cubic Ag2O (Pn-3m), (111) surface, 10.9 Å film; DFT-HSE06; ionization potential 5.74 eV
CuSnO$_2$ (P4mm), nanosheet, 3L; DFT (LDA) (remark: doubtful); density of states within about 0.2 eV of the Fermi level 0.506 states/eV per atom